{"formula": "Sn3S5Se", "sg": "Cm", "xc": "DFT-LDA", "remark": "doubtful", "average electron effective mass [m0]": 0.35}
{"formula": "ScAl2In3N6", "sg": "P2/m", "xc": "GGA-PBEsol", "average electron effective mass [m0]": 0.18}
{"formula": "Na3TaSb2O9", "sg": "P-3m1", "xc": "DFT-LDA", "average electron effective mass [m0]": 0.29}
{"formula": "Zn8Se2Te3S3", "sg": "Pm", "xc": "optB86b-vdW", "average electron effective mass [m0]": 0.10}